[r²SCAN] cubic perovskite potassium magnesium hydride, V_Mg^{0}, 40-atom simulation cell (remark: doubtful: the moment doesn't fit the electron count, so bands are partly filled on this k-mesh): cell spin magnetic moment = 1.851 μ_B, largest on-site spin moment = 0.064 μ_B
[B3LYP+D3(BJ)-ATM] Zr3N4 (zirconium(IV) nitride) [I41/amd, No. 141], C_N, site fraction 1/16 (remark: doubtful): cell spin magnetic moment = 0.500 μ_B, largest on-site spin moment = 0.180 μ_B
[PBEsol] TiSiC2 [P3m1, No. 156], N_C (next to 1 Si and 3 Ti), at a (0001) biaxial strain of -1.5% (ordered structure's axes), site fraction 1/16: cell spin magnetic moment = 0.990 μ_B, largest on-site spin moment = 0.117 μ_B
[rSCAN] GaIn2AsSb2 [Pm, No. 6], In_As^{0} (next to 2 Ga and 2 In), 24-atom simulation cell (remark: doubtful): cell spin magnetic moment = 0.362 μ_B, largest on-site spin moment = 0.026 μ_B
[HSE06+D3(BJ)] GeSi2N4 [P21/m, No. 11], V_N^{0} (site 4 of 4), 28-atom simulation cell (remark: doubtful): cell spin magnetic moment = 0.012 μ_B, largest on-site spin moment = 0.002 μ_B
[PBE] AlGaN2 [P3m1, No. 156], V_Ga^{0} (site 3 of 3), 48-atom simulation cell: cell spin magnetic moment = 3 μ_B, largest on-site spin moment = 0.466 μ_B
[PBEsol] Sc4YN5 [R-3m, No. 166], C_N (site 2 of 3), site fraction 1/15 (remark: doubtful): cell spin magnetic moment = 0.171 μ_B, largest on-site spin moment = 0.065 μ_B
[revPBE] Zn3Hg2S2Se3 [Cm, No. 8], Al_Hg (next to 3 S and 1 Se), site fraction 1/6 (remark: doubtful: the moment doesn't fit the electron count, so bands are partly filled on this k-mesh): cell spin magnetic moment = 0.547 μ_B, largest on-site spin moment = 0.043 μ_B
[revPBE] InSc6N7 [Immm, No. 71], V_Sc^{0} (site 1 of 3), 28-atom simulation cell (remark: doubtful: the moment doesn't fit the electron count, so bands are partly filled on this k-mesh): cell spin magnetic moment = 1.387 μ_B, largest on-site spin moment = 0.224 μ_B
[PBEsol] wurtzite aluminum nitride [P63mc, No. 186], Ge_Al, site fraction 1/18 (remark: doubtful: the cell isn't fully relaxed): cell spin magnetic moment = 0.926 μ_B, largest on-site spin moment = 0.126 μ_B
[r²SCAN+rVV10] BiNa3O4 [P2/c, No. 13], Ge_Bi, site fraction 1/4: cell spin magnetic moment = 1 μ_B, largest on-site spin moment = 0.413 μ_B
[PBE] Cd2Ta2O7 [Fd-3m], Li substituting for Cd, 1 in 8: cell spin magnetic moment = 0.999 μ_B, largest on-site spin moment = 0.660 μ_B